DFT results

compound  system  theory  remark  result
the reaction IrF6* → IrF5* + F* on Ir(111) precovered with 5.8 NH per nm²  1.03 nm² cell  optB88-vdW//rev-vdW-DF2  the same calculation in rev-vdW-DF2 missed its lab check on clean surfaces' barriers; the layer rearranges into a higher form than its reference, and a lower one may exist  activation barrier relative to the adsorbed reactant 0.54 eV; E<sub>TS</sub> relative to the gas-phase reactant -2.99 eV; difference in gas-referenced transition-state energy between the covered and clean surfaces (covered − clean) -0.64 eV
C<sub>2</sub>H<sub>4</sub>(a) → CH<sub>2</sub>CH(a) + H(a) on the Mo(111) facet  -  RPBE//rev-vdW-DF2  -  activation barrier relative to the adsorbed reactant 0.73 eV; E<sub>TS</sub> relative to the gas-phase reactant -0.07 eV
surface decomposition of CO<sub>2</sub>* to CO* + O* on the Si termination of Mo<sub>5</sub>Si<sub>3</sub>(110)  -  optB88-vdW//rev-vdW-DF2  the same calculation in rev-vdW-DF2 missed its lab check  activation barrier relative to the adsorbed reactant 0.48 eV; E<sub>TS</sub> relative to the gas-phase reactant -0.19 eV
surface decomposition of CH<sub>2</sub>NH<sub>2</sub>* to CH<sub>2</sub>NH* + H* on the Si termination of Mo<sub>3</sub>Si(110)  -  optB88-vdW//rev-vdW-DF2  the same calculation in rev-vdW-DF2 missed its lab check  activation barrier relative to the adsorbed reactant 1.34 eV
reaction MoH2Cp2* → MoH2(Cp)* + (Cp)* on Si-terminated hexagonal MoSi2(10-11)  -  RPBE//rev-vdW-DF2  DFT didn't follow the whole path  activation barrier relative to the adsorbed reactant 1.14 eV; E<sub>TS</sub> relative to the gas-phase reactant 1.16 eV
splitting of chemisorbed SiCl<sub>3</sub>I into adsorbed SiCl<sub>3</sub> and an iodine adatom on Si-terminated WSi<sub>2</sub>(112) with the tetragonal structure  -  optB88-vdW//rev-vdW-DF2  the same calculation in rev-vdW-DF2 missed its lab check  activation barrier relative to the adsorbed reactant 0.32 eV; E<sub>TS</sub> relative to the gas-phase reactant -0.31 eV
CH<sub>3</sub>CH<sub>2</sub>CH<sub>2</sub>C_ads → CH<sub>3</sub>CH<sub>2</sub>CHC_ads + H_ads step on the Ru/Si-terminated surface of CsCl-type RuSi(110)  -  rev-vdW-DF2  this method missed its lab check  activation barrier relative to the adsorbed reactant 0.32 eV
reaction Al(EtCp)* → Al* + (EtCp)* on Al/Ni-terminated NiAl(110)  -  r2SCAN+rVV10//rev-vdW-DF2  the same calculation in rev-vdW-DF2 missed its lab check  activation barrier relative to the adsorbed reactant 2.10 eV; E<sub>TS</sub> relative to the gas-phase reactant -0.97 eV
elementary step Ta(NH<sub>3</sub>)F<sub>4</sub>(ad) → TaF<sub>4</sub>(ad) + NH<sub>3</sub>(ad) on ε-TaN(10-11) terminated by N atoms  -  optB88-vdW//rev-vdW-DF2  the same calculation in rev-vdW-DF2 missed its lab check; the barrier may be too low, as DFT didn't follow the whole path  activation barrier relative to the adsorbed reactant 0.68 eV
CH<sub>3</sub>I(a) → CH<sub>3</sub>(a) + I(a) on the Ru(0001) facet  -  RPBE//rev-vdW-DF2  -  activation barrier relative to the adsorbed reactant 0.54 eV; E<sub>TS</sub> relative to the gas-phase reactant 0.08 eV
cyclo[CH<sub>2</sub>CH<sub>2</sub>CH<sub>2</sub>CH<sub>2</sub>CH]* → cyclo[CH<sub>2</sub>CH<sub>2</sub>CH<sub>2</sub>CHCH]* + H* on Al/Ir-terminated IrAl(110)  -  r2SCAN+rVV10//rev-vdW-DF2  the same calculation in rev-vdW-DF2 missed its lab check  activation barrier relative to the adsorbed reactant 0.40 eV
the reaction AlH2F* → AlHF* + H* on Al/Co-terminated CoAl(110)  -  RPBE//rev-vdW-DF2  -  activation barrier relative to the adsorbed reactant 0.01 eV; E<sub>TS</sub> relative to the gas-phase reactant -2.93 eV
the reaction HCOO* → CO2* + H* on Rh(111) precovered with 6.0 CO per nm²  1.01 nm² cell  rev-vdW-DF2  this method missed its lab check on clean surfaces' barriers; the barrier may be too high, as the path starts above the reactants' lowest state  activation barrier relative to the adsorbed reactant 1.25 eV; activation energy of the reverse reaction from the separately adsorbed products 1.18 eV; difference in gas-referenced transition-state energy between the covered and clean surfaces (covered − clean) 0.33 eV
CH<sub>2</sub>(a) → CH(a) + H(a) on the Cu(111) facet  -  rev-vdW-DF2  this method missed its lab check  activation barrier relative to the adsorbed reactant 0.94 eV
CH<sub>3</sub>CH<sub>2</sub>CH<sub>2</sub>(a) → CH<sub>3</sub>CH<sub>2</sub>CH(a) + H(a) on the Co(0001) facet  -  r2SCAN+rVV10//rev-vdW-DF2  the same calculation in rev-vdW-DF2 missed its lab check  activation barrier relative to the adsorbed reactant 0.68 eV
splitting of adsorbed cyclo[CH(SiH<sub>3</sub>)CHCHCHCH] into surface-bound cyclopentadienyl and SiH<sub>3</sub> on the silicon-terminated (210) face of TiSi (lattice constants b < c < a)  -  RPBE//rev-vdW-DF2  -  activation barrier relative to the adsorbed reactant 0.38 eV; E<sub>TS</sub> relative to the gas-phase reactant 0.04 eV
the reaction W((CH3)3CN)2(N(CH3)2)* → W((CH3)3CN)2* + N(CH3)2* on W(110)  -  optB88-vdW//rev-vdW-DF2  the same calculation in rev-vdW-DF2 missed its lab check  activation barrier relative to the adsorbed reactant 1.00 eV
*CH<sub>2</sub>CHCHCH → *CHCHCHCH + *H on C54-TiSi<sub>2</sub>(111) (Si-terminated)  -  r2SCAN+rVV10//rev-vdW-DF2  the same calculation in rev-vdW-DF2 missed its lab check; the surface itself rearranges  activation barrier relative to the adsorbed reactant 1.08 eV
splitting of CH<sub>3</sub>N(C)CHC* into co-products CH<sub>3</sub>NC* and CHC* on the (111) face of nickel  -  rev-vdW-DF2  this method missed its lab check  activation barrier relative to the adsorbed reactant 1.16 eV
bond scission of adsorbed SiBr<sub>3</sub>CH<sub>3</sub> that gives SiBr<sub>3</sub>* and CH<sub>3</sub>* on the Si-terminated (10-12) surface of NbSi<sub>2</sub>  -  rev-vdW-DF2  this method missed its lab check; only an estimate, as no saddle converged; further bonds break past the saddle  activation barrier relative to the adsorbed reactant 1.24 eV; E<sub>TS</sub> relative to the gas-phase reactant 0.76 eV
*CHCHCCH → *CHCHCC + *H on the Co/Si-terminated CoSi<sub>2</sub>(110) facet  -  r2SCAN+rVV10//rev-vdW-DF2  the same calculation in rev-vdW-DF2 missed its lab check  activation barrier relative to the adsorbed reactant 1.83 eV
CH<sub>2</sub>CCH<sub>2</sub>(ad) → CH<sub>2</sub>CCH(ad) + H(ad) on β-Mo<sub>2</sub>N(001) (Mo/N-terminated)  -  RPBE//rev-vdW-DF2  -  activation barrier relative to the adsorbed reactant 0.51 eV; E<sub>TS</sub> relative to the gas-phase reactant -1.28 eV